SrMgIrGa in No. 160 by DFT (LDA) -> average volume per atom 22.1 A^3/atom
RbLaO2 in No. 194, on the lattice of KLaO2 by HSE06+BSE -> RI at 589 nm (incl. excitons) 1.975
ordered Mg0.5Zn0.5S0.75Te0.25 in No. 65 by DFT (r2SCAN) -> formation energy from the elements -0.98 eV per atom
Na3Sr3Zn3BiAs2 in No. 44 by DFT (r2SCAN) -> max. Γ phonon freq. (computed cell) 187.7 1/cm, ΔE_mix vs. F-43m NaSrZnBi and F-43m NaSrZnAs -6.804 meV per atom
Sn4Pb2SiC in No. 82 by DFT (PBEsol) -> speed of sound (longitudinal, polycrystalline) 3.496 km/s, S-wave velocity of the polycrystalline material 1.856 km/s, Debye temperature from elastic constants 203.1 K
Ru2Al3 in No. 139, -1.5% biaxial strain in the (110) plane by DFT (r2SCAN) -> D(E) averaged from about 0.2 eV below to about 0.2 eV above EF 0.235 states/eV per atom, strain-induced change in total energy 7.957 meV per atom, average in-plane stress (tensile positive) -6.552 GPa
chalcopyrite ZnGeAs2, -3% uniaxial strain along [100], other dimensions held by hybrid DFT (HSE06) -> computed smallest valence-to-conduction band gap at the same k-point 1.136 eV, strain-induced change in total energy 7.142 meV per atom, uniaxial stress σ (positive in tension) -3.391 GPa [experimental value: unstrained ZnGeAs2 (chalcopyrite, I-42d): band gap = 1.15 eV (300 K)]
B4P2AsSb in No. 25, at 5 GPa by hybrid DFT (HSE06) -> computed smallest valence-to-conduction band gap at the same k-point 1.421 eV
Ti2N2Se in No. 164 by DFT (PBEsol) -> D(E) averaged from about 0.2 eV below to about 0.2 eV above EF 0.170 states/eV per atom
Mg2Hg5STe6 in R3m by DFT (LDA) -> average volume per atom 31.0 A^3/atom
Hf2ZrSe2Te4 in P3m1, +1.6% uniaxial strain along [11-20] by r2SCAN+D3(BJ) -> lowest zone-center optical phonon frequency (negative if imaginary) 16.61 1/cm
ordered HgSe0.25Te0.75 in No. 38 by Stillinger-Weber (force field) -> bulk elastic modulus 44 GPa
Hf2ZrGa3 in No. 65, +1.5% biaxial strain in the (001) plane by DFT (PBEsol) -> lowest zone-center optical phonon frequency (negative if imaginary) 102.7 1/cm
Sn2Cd3Se2Te3 in R3m by DFT (PBEsol) -> average volume per atom 26.6 A^3/atom
CrMn2Ni in No. 225 by DFT (LDA) (remark: doubtful) -> formation energy from the elements 0.14 eV per atom
La3FeSb in No. 99 by hybrid DFT (HSE06) -> lowest zone-center optical phonon frequency (negative if imaginary) 63.65 1/cm
MgBeZn4S6 in No. 156, on the lattice of MgBeZn4Se6 by hybrid DFT (HSE06) -> computed smallest valence-to-conduction band gap at the same k-point 2.997 eV
MgCoGa in I4mm by hybrid DFT (HSE06) -> computed energy band gap 0.00 eV
Cs2Pb2BrCl5 in Cm by DFT (r2SCAN) -> average volume per atom 35.0 A^3/atom
ScAl2CNO in R-3m, -1.5% uniaxial strain along [11-20] by SevenNet-l3i5+D3(BJ) (machine-learned potential) -> strain-induced change in total energy 2.190 meV per atom, uniaxial stress σ (positive in tension) -4.244 GPa
MgTe in No. 166 by rev-vdW-DF2 -> lowest zone-center optical phonon frequency (negative if imaginary) 59.92 1/cm, direction-averaged lattice contribution to the thermal conductivity at 300 K 5.502 W/m-K, 300 K lattice thermal conductivity (LTC) transverse to the c axis 7.555 W/m-K, lattice contribution to the c-axis thermal conductivity at 300 K 1.395 W/m-K, isotopically pure lattice thermal conductivity κ_pure at 300 K, averaged over x, y and z 5.641 W/m-K
Sc2LaAl9 in R-3m by PET-OMat-S (machine-learned potential) (remark: without LO-TO splitting) -> highest optical phonon frequency at Γ 422 1/cm
Ba2Zn3 in No. 164 by PET-OMat-S (machine-learned potential) -> formation energy from the elements -0.17 eV per atom
Co2Sn2Ge in No. 164 by DFT (PBEsol) -> lowest zone-center optical phonon frequency (negative if imaginary) 100.1 1/cm
AgAlGeO4 in No. 82 by TASK (remark: doubtful) -> hole effective mass mh* harmonically averaged over directions 4.154 m0
Heusler ZrAu2In by HISS -> D(E) averaged from about 0.2 eV below to about 0.2 eV above EF 0.259 states/eV per atom
NiSe2 in No. 164, +2.4% biaxial strain in the (0001) plane, other dimensions held by HSE06+D3(BJ) -> D(E) averaged from about 0.2 eV below to about 0.2 eV above EF 0.361 states/eV per atom, avg. Fermi velocity vF 5.377 10⁵ m/s, strain-induced change in total energy 15.65 meV per atom, average in-plane stress (tensile positive) 5.895 GPa
Cd5Sn3Se8 in R-3m, +1.5% biaxial strain in the (0001) plane by r2SCAN+SOC -> D(E) averaged from about 0.4 eV below to about 0.4 eV above EF 0.137 states/eV per atom
ordered LaAl0.5Ga0.5O3 in No. 148 by hybrid DFT (HSE06) -> formation energy from the elements -3.12 eV per atom
ordered Sc2In0.5Al0.5 in No. 187, +4.5% shear strain between [0001] and [1-100] by DFT (r2SCAN) -> average nearest-neighbor distance ⟨dNN⟩ 2.922 angstrom, min. Sc–1NN distance 2.864 angstrom, maximum first-shell Sc–neighbour separation r_max 3.346 angstrom
GeSi6C in P3m1 by HSE12s -> average volume per atom 17.8 A^3/atom
AlLaAg2 in No. 166 by hybrid DFT (HSE06) -> Debye temperature from elastic constants 222.8 K